ScGaAlN3(010) in Imm2, orthorhombic, slab thickness = 6.6 Å by DFT-LDA -> valence band maximum below the vacuum level 4.86 eV
GeSiCSn(11-20) in R3m, rhombohedral, slab thickness = 7.5 Å by GGA-PBE -> valence band maximum below the vacuum level 4.48 eV
SiGe in Pm, monoclinic by GGA-PBE -> E_f 0.02 eV atom⁻¹
TaNbN2 in Imm2, orthorhombic by PET-MAD-S 1.6 (machine-learned potential) -> lowest q = 0 optical phonon frequency ν_opt (minus sign if imaginary) 210.9 cm^-1
B6N3AsP2 in P31m, trigonal by AM05 (remark: doubtful: it includes the strain energy of another functional's geometry) -> B2NP–B2NAs mixing energy (P3m1 endmembers as reference) -0.723 meV atom⁻¹
SnGe2WO8 in Cmm2, orthorhombic, B-on-Ge substitution (site 2 of 2), 1 out of 4 by GGA-PBE -> N(E) within ~0.4 eV of EF 0.217 states/eV per atom
monoclinic InGaO3 in C2/m, (100) surface, 12.9 Å film by revPBE+D3(BJ) -> conduction band minimum below the vacuum level 4.94 eV
Cu2AlGaSe4 in I-4, neutral Cu-on-Al antisite, 40-atom cell, from the pure elements by DFT-LDA (remark: doubtful: it includes the strain energy of another functional's geometry) -> defect formation energy 2.18 eV